amorphous In-Ga-Zn oxide (In:Ga:Zn = 5:1:6), Zn atom (bonded to 5 O; 3.38 Å from the defect) at interstitial H (charge -1; as H on metal; nearest metals Zn at 1.6 Å, In at 2.0 Å, In at 3.3 Å, In at 3.3 Å and Zn at 3.4 Å) by HSE06 on r2SCAN geometries (remark: such values missed their lab check; a learned potential made the glass; usually not the lowest form at this charge) => C_Q(⁶⁷Zn) -4.9 MHz